DFT results

| compound | symmetry | system | theory | result |
|---|---|---|---|---|
| KRuO3 (potassium ruthenium oxide) | P2_1/c, monoclinic | +1% isotropic strain within the (001) plane | GGA-PBEsol | volume 20.0 Å³/atom |
| Ga4B3As7 | R3, rhombohedral | - | GGA-PBEsol | hole mass (harmonic mean over directions) 0.183 m_e |
| MnFeGe (manganese iron germanide) | Pmmn, orthorhombic | (001)-plane biaxial strain: +2.4%, cell clamped out of plane | MACE-MPA-0 (machine-learned potential) | energy relative to the unstrained cell 13.90 meV/atom; mean in-plane stress, positive in tension 6.541 GPa |
| Fe2NiAl3 intermetallic | P4/mmm, tetragonal | - | PET-OMat-S (machine-learned potential) | volume 11.9 Å³/atom |